(100) intermetallic V5Mo2 surface in C2/m, #12, half a plane of V termination above Mo, V and V by r2SCAN -> workfunction 4.0 eV